Relaxed structures from a DFT study of Mn on Ga's site next to S on N's site in GaN (P63mc)

They can include metastable forms, forms that only their symmetry keeps from distorting, and reference structures, such as a clean host or a free molecule. Many lattices were held, and may come from another functional. Learned potentials proposed many of the starting structures, and made any amorphous part.

A supercell with the defect (35 Ga, 1 Mn, 35 N and 1 S atoms, charge +1, net moment 4 μB), relaxed in r2SCAN:
72
Lattice="-7.9599 2.7574 5.1846 7.9599 -2.7574 5.1846 4.7759 8.2721 5.1846" pbc="T T T"
N -0.027 1.893 1.956
Ga -1.588 0.921 2.597
Ga 1.59 1.181 2.683
N -1.59 0.916 4.541
N 4.773 0.917 4.543
N -0.007 3.694 4.542
N 3.194 3.69 4.546
N 6.377 -1.832 4.551
N 1.591 0.96 4.587
N -3.202 3.661 4.557
Ga 4.798 -0.908 5.201
Ga -3.181 1.822 5.187
Ga 6.354 1.85 5.187
Ga -0.024 1.865 5.191
Ga 3.21 1.858 5.195
Ga -1.605 4.594 5.19
Ga 1.595 4.592 5.188
Ga 4.787 4.618 5.176
Ga 3.202 7.359 5.174
N 4.792 -0.916 7.139
N -3.131 1.83 7.138
N 3.198 1.83 7.132
N -0.003 1.862 7.124
N 6.345 1.855 7.137
N 7.988 4.542 7.14
N -4.749 4.639 7.139
N -1.603 4.596 7.137
N 1.588 4.585 7.137
N 4.748 4.566 7.131
N -0.017 7.322 7.123
N 3.135 7.355 7.131
S 6.391 7.367 7.055
Ga 1.587 0.96 7.709
Ga 0.033 9.156 7.707
Ga -1.544 0.92 7.785
Ga 4.777 0.916 7.788
Ga 7.935 0.972 7.779
Ga 3.162 3.646 7.776
Ga 9.582 3.637 7.782
Ga -3.181 3.673 7.781
Ga -0.011 3.691 7.782
Ga 6.358 3.682 7.779
Ga -1.601 6.427 7.784
Ga 1.556 6.419 7.777
Ga -4.75 6.469 7.783
Ga 4.567 6.321 7.857
Ga 8.182 6.301 7.869
N 1.543 1.014 9.666
N -0.017 3.707 9.73
N 3.187 3.668 9.724
N 6.365 3.672 9.723
N 9.571 3.671 9.728
N -1.597 6.439 9.735
N 1.607 6.409 9.724
N 0.051 9.096 9.666
N -3.185 9.195 9.662
N 4.759 6.424 9.763
N 7.991 6.412 9.773
Mn -1.506 10.161 9.927
Ga 6.376 7.359 10.336
Ga 3.179 1.844 10.374
Ga -0.023 1.883 10.373
Ga 1.595 4.582 10.367
Ga 4.778 4.573 10.376
Ga 7.964 4.557 10.374
Ga 0.015 7.304 10.371
Ga 3.164 7.359 10.379
N 1.601 4.578 12.319
N 4.789 4.597 12.311
N 3.179 7.361 12.318
N 6.382 7.36 12.308
Ga 4.769 6.43 12.901

A supercell with the defect (35 Ga, 1 Mn, 35 N and 1 S atoms, charge +1, net moment 4 μB), relaxed in HSE06:
72
Lattice="-7.9599 2.7574 5.1846 7.9599 -2.7574 5.1846 4.7759 8.2721 5.1846" pbc="T T T"
N -0.026 1.893 1.957
Ga -1.588 0.92 2.596
Ga 1.59 1.187 2.686
N -1.59 0.915 4.542
N 4.772 0.918 4.543
N -0.008 3.693 4.543
N 3.194 3.691 4.546
N 6.375 -1.832 4.55
N 1.592 0.961 4.587
N -3.204 3.66 4.558
Ga 4.798 -0.908 5.201
Ga -3.179 1.821 5.186
Ga 6.354 1.849 5.186
Ga -0.024 1.864 5.189
Ga 3.211 1.86 5.195
Ga -1.605 4.593 5.189
Ga 1.594 4.592 5.187
Ga 4.787 4.62 5.176
Ga 3.201 7.358 5.173
N 4.793 -0.916 7.139
N -3.132 1.829 7.139
N 3.199 1.832 7.132
N -0.004 1.862 7.122
N 6.345 1.855 7.138
N 7.989 4.543 7.142
N -4.751 4.64 7.14
N -1.603 4.595 7.138
N 1.587 4.584 7.138
N 4.749 4.568 7.133
N -0.016 7.32 7.122
N 3.136 7.354 7.132
S 6.393 7.369 7.065
Ga 1.588 0.965 7.703
Ga 0.037 9.151 7.703
Ga -1.544 0.92 7.783
Ga 4.776 0.916 7.787
Ga 7.934 0.972 7.779
Ga 3.163 3.647 7.775
Ga 9.582 3.636 7.781
Ga -3.182 3.674 7.781
Ga -0.011 3.69 7.781
Ga 6.358 3.681 7.78
Ga -1.601 6.427 7.783
Ga 1.556 6.417 7.776
Ga -4.749 6.47 7.782
Ga 4.564 6.32 7.86
Ga 8.187 6.297 7.872
N 1.54 1.016 9.662
N -0.017 3.706 9.731
N 3.186 3.67 9.725
N 6.363 3.671 9.724
N 9.569 3.67 9.729
N -1.598 6.438 9.736
N 1.606 6.408 9.725
N 0.052 9.091 9.664
N -3.185 9.196 9.659
N 4.759 6.425 9.764
N 7.99 6.412 9.774
Mn -1.498 10.165 9.918
Ga 6.376 7.36 10.337
Ga 3.178 1.847 10.374
Ga -0.024 1.881 10.371
Ga 1.594 4.582 10.367
Ga 4.778 4.574 10.376
Ga 7.964 4.555 10.373
Ga 0.013 7.302 10.371
Ga 3.163 7.358 10.379
N 1.601 4.578 12.319
N 4.789 4.597 12.311
N 3.179 7.361 12.317
N 6.384 7.36 12.314
Ga 4.767 6.429 12.9

A supercell with the defect (35 Ga, 1 Mn, 35 N and 1 S atoms, charge +1, net moment 4 μB), relaxed in PBEsol:
72
Lattice="-7.9599 2.7574 5.1846 7.9599 -2.7574 5.1846 4.7759 8.2721 5.1846" pbc="T T T"
N -0.028 1.893 1.956
Ga -1.589 0.921 2.598
Ga 1.59 1.18 2.682
N -1.593 0.917 4.542
N 4.773 0.917 4.544
N -0.007 3.693 4.543
N 3.195 3.691 4.546
N 6.376 -1.831 4.551
N 1.59 0.962 4.584
N -3.201 3.662 4.557
Ga 4.797 -0.909 5.202
Ga -3.185 1.823 5.188
Ga 6.354 1.849 5.187
Ga -0.025 1.864 5.192
Ga 3.209 1.859 5.196
Ga -1.604 4.593 5.191
Ga 1.595 4.592 5.189
Ga 4.789 4.62 5.176
Ga 3.205 7.36 5.174
S 6.393 7.369 7.03
N 4.789 -0.917 7.141
N -3.131 1.831 7.138
N 3.196 1.829 7.134
N -0.001 1.86 7.125
N 6.345 1.855 7.137
N 7.988 4.542 7.14
N -4.749 4.639 7.139
N -1.603 4.595 7.138
N 1.588 4.586 7.137
N 4.749 4.566 7.13
N -0.017 7.324 7.125
N 3.136 7.356 7.129
Ga 1.588 0.953 7.71
Ga 0.027 9.159 7.71
Ga -1.544 0.92 7.786
Ga 4.776 0.916 7.789
Ga 7.935 0.972 7.78
Ga 3.162 3.646 7.776
Ga 9.584 3.637 7.783
Ga -3.181 3.674 7.783
Ga -0.01 3.69 7.783
Ga 6.359 3.682 7.781
Ga -1.6 6.427 7.784
Ga 1.557 6.42 7.777
Ga -4.75 6.47 7.784
Ga 4.569 6.322 7.854
Ga 8.18 6.301 7.867
N 1.542 1.001 9.671
N -0.016 3.706 9.731
N 3.186 3.665 9.725
N 6.365 3.672 9.725
N 9.572 3.671 9.729
N -1.596 6.438 9.735
N 1.607 6.41 9.725
N 0.038 9.101 9.673
N -3.173 9.202 9.666
N 4.757 6.424 9.758
N 7.991 6.412 9.77
Mn -1.504 10.163 9.929
Ga 6.375 7.358 10.327
Ga 3.179 1.841 10.376
Ga -0.024 1.881 10.373
Ga 1.595 4.582 10.368
Ga 4.778 4.573 10.376
Ga 7.965 4.557 10.375
Ga 0.013 7.303 10.372
Ga 3.164 7.359 10.38
N 1.601 4.578 12.319
N 4.789 4.598 12.312
N 3.181 7.361 12.319
N 6.381 7.359 12.297
Ga 4.773 6.432 12.904

A supercell with the defect (35 Ga, 1 Mn, 35 N and 1 S atoms, charge +1, net moment 4 μB), relaxed in RPBE:
72
Lattice="-7.9599 2.7574 5.1846 7.9599 -2.7574 5.1846 4.7759 8.2721 5.1846" pbc="T T T"
N -0.029 1.892 1.956
Ga -1.588 0.92 2.598
Ga 1.59 1.178 2.682
N -1.592 0.916 4.542
N 4.772 0.916 4.543
N -0.007 3.694 4.543
N 3.196 3.692 4.547
N 6.375 -1.831 4.551
N 1.591 0.961 4.585
N -3.203 3.66 4.558
Ga 4.796 -0.908 5.202
Ga -3.185 1.822 5.188
Ga 6.352 1.849 5.187
Ga -0.026 1.865 5.19
Ga 3.21 1.859 5.195
Ga -1.606 4.593 5.191
Ga 1.595 4.592 5.189
Ga 4.79 4.622 5.176
Ga 3.206 7.36 5.174
S 6.392 7.368 7.033
N 4.791 -0.917 7.141
N -3.132 1.831 7.137
N 3.198 1.829 7.133
N -0.003 1.862 7.124
N 6.343 1.856 7.137
N 7.987 4.541 7.14
N -4.748 4.638 7.139
N -1.604 4.595 7.138
N 1.588 4.585 7.138
N 4.75 4.567 7.13
N -0.017 7.323 7.124
N 3.136 7.357 7.129
Ga 1.588 0.955 7.708
Ga 0.029 9.157 7.707
Ga -1.544 0.92 7.786
Ga 4.776 0.915 7.79
Ga 7.934 0.973 7.78
Ga 3.163 3.646 7.776
Ga 9.584 3.636 7.783
Ga -3.182 3.672 7.782
Ga -0.011 3.691 7.783
Ga 6.358 3.683 7.78
Ga -1.601 6.427 7.785
Ga 1.557 6.419 7.777
Ga -4.75 6.47 7.784
Ga 4.57 6.324 7.855
Ga 8.179 6.301 7.867
N 1.541 1.009 9.67
N -0.017 3.707 9.731
N 3.187 3.666 9.725
N 6.365 3.671 9.724
N 9.573 3.671 9.73
N -1.597 6.438 9.735
N 1.609 6.408 9.725
N 0.044 9.095 9.671
N -3.174 9.202 9.668
N 4.759 6.425 9.761
N 7.989 6.412 9.771
Mn -1.5 10.165 9.924
Ga 6.376 7.359 10.327
Ga 3.178 1.84 10.376
Ga -0.026 1.882 10.375
Ga 1.596 4.58 10.367
Ga 4.778 4.573 10.376
Ga 7.965 4.556 10.374
Ga 0.013 7.3 10.373
Ga 3.164 7.359 10.38
N 1.601 4.576 12.319
N 4.789 4.599 12.312
N 3.18 7.362 12.32
N 6.382 7.36 12.298
Ga 4.773 6.433 12.903
